Simulation summary

Formula; Symmetry; Case; Method; Remark; ω_max(Γ) [cm-1]
hexagonal LaPtSn; P6̄m2; -3.6% biaxial (112̄0) strain at constant perpendicular cell length; PET-MAD-S 1.6 (machine-learned potential); without LO-TO splitting; 201